DFT results

- RbGaBr6 [#1]: GGA-PBEsol bulk modulus 5 GPa